r2SCAN+rVV10 predicts that the reaction Si-CH3 + HBr → Si-Br + CH4 of one molecule with one Si-CH3 bond in carbon-doped oxide (SiCOH) with one CH3 for every three Si (amorphous Si30C10O55H30 model) (in the cleavage product of one 1.83 Å bond selected for a low-lying TS, attacked Si originally coordinated to 3 O and 1 C, departing C to 3 H and 1 Si at 110°, 110° and 112° relative to that bond) (remark: the glass is a bond-switching model) has a d(Si–Br) between the attacked atom and the Br from the molecule of 2.20 angstrom.